1. InRhY (space group P-62m, no. 189), (11-21) facet: PET-MAD machine learning force field (MLFF) energy of nondissociative N2 adsorption at MLFF-relaxed geometries -0.48 eV